formula	symmetry	system	experiment	functional	remark	formation energy [eV/atom]
orthorhombic tridymite (SiO2)	C2221	-	SiO2 (alpha quartz, P3121): formation enthalpy -910.94 kJ/mol	PBE+D3(BJ)	doubtful: it includes the strain energy of another functional's geometry	-2.8
Zr2VW3Si3	Amm2	-	-	LAK	doubtful: it includes the strain energy of another functional's geometry	-0.4
ordered MgSe0.25S0.25Te0.5	No. 6	-	-	WC	doubtful: it includes the strain energy of another functional's geometry	-1.1
Ti2Sn3S10	No. 12	-	-	PBE+D3(BJ)	-	-0.9
δ-MgB2H8	-	-	-	PET-OMat-S+D3(BJ) (machine-learned potential)	-	-0.2
HfSnO4	No. 12	-	-	SevenNet-0 (machine-learned potential)	-	-2.6
ordered In0.5Al0.25Ga0.25S0.5Se0.5	No. 6	-	-	PBE+D3(BJ)	-	-0.6
Ta2TiC3	No. 164	-	-	PBE	doubtful: it includes the strain energy of another functional's geometry	-0.8
tetragonal BaSnF4	-	two-dimensional (2D) nanosheet, 1 layer	-	rev-vdW-DF2	-	-3.2
MnCrAl2O4Cl4	No. 42	-	-	rVV10	-	-2.1
Li8Au4Ga2AsP	Pm	-	-	PET-OMat-S (machine-learned potential)	-	-0.5
TiIrSi2	Pmn21	-	-	r2SCAN	doubtful: it includes the strain energy of another functional's geometry	-0.6